First-principles data

We ran r2SCAN+U on Ba2VO3F in Pmmn, #59 and found that its distance to the next valence band of its spin is 0.00 eV.
When YUF6 in Fm-3m, #225 is calculated with r2SCAN+U, the distance to the next valence band of its spin is 0.00 eV.
We ran r2SCAN+U+rVV10 on K3SrMn2Cl9 in P-3m1, #164 and found that its distance to the next valence band of its spin is 0.00 eV.
We ran r2SCAN+U on Y2BiFeO7 in Imma and found that its distance to the next valence band of its spin is 0.48 eV.